Computed values

Compound	Symmetry	Method	Formation enthalpy [eV atom⁻¹]
orthorhombic HoGa	No. 63	r2SCAN meta-GGA	-0.75